Simulation summary

Calculations on TaTiV₂O₈ (space group Cm) with LDA+U yield a net magnetic moment μ of 0.25 μB per atom.
With PBE, we obtain for CoRu (space group R-3m) (remark: not the ground state) a net magnetic moment μ of 0.47 μB per atom.
With PBE+U, we obtain for MgNi4O5 (space group P4/mmm) a net magnetic moment μ of 0.20 μB per atom.
With PBEsol, we obtain for FeNiB (space group Fmmm) (uniaxially strained by -1.5% along [001]) a net magnetic moment μ of 0.55 μB per atom.
Calculations on MnWO₄ (space group Cmmm) (magnetic moments reversed on every other (110) plane) with PBEsol yield a net magnetic moment μ of 0.00 μB per atom.
With PBEsol, we obtain for cubic Mo₄GaSe₈ a net magnetic moment μ of 0.06 μB per atom.
With PBE, we obtain for V₂NbMoO₈ (space group Cmmm) (biaxial ε∥ = +2%, (100) plane) a net magnetic moment μ of 0.37 μB per atom.
Calculations on ScBi2FeO6 (space group R3) (+1.5% uniaxial strain along [0001], other dimensions held) with SCAN (remark: not the ground state) yield a net magnetic moment μ of 0.50 μB per atom.